SrRhGe3 in No. 107 / r2SCAN, from the optical spectrum / free-carrier plasma energy 4.23 eV
Cu2ZnSiSe4 in No. 31 / HSE06 / computed smallest direct gap 1.68 eV [measured: smallest direct gap = 2.35 eV (wurtz-stannite, 300 K)]
KNa5BN2 in No. 123 / the learned potential PET-MAD, at its own relaxed structure and not DFT's / V0 (MLIP-relaxed structure) 23.73 Å3/atom / formation energy ΔEf with structures relaxed and evaluated by a machine-learned interatomic potential -0.287 eV atom⁻¹ / energy relative to competing phases from a machine-learning potential at its own optimized geometries 155 meV/atom
Lu5YNiCu3 in P4mm / r2SCAN / average volume per atom 21 Å3/atom